Computed values

When GaIn3O6 (space group R3) (temperature: 300, carriers: electrons, doping: 19) is calculated with r2SCAN, the longitudinal (P-wave) modulus fed into AMSET is 285 GPa.

When LiScTi2O6 (space group Pmc21) is calculated with MPB, on r2SCAN with the gap of HSE06, the short-wavelength limit of anomalous group-velocity dispersion in a waveguide is 615 nm.